1. B1 BaO: GGA-PBEsol V/N 21 Å^3/atom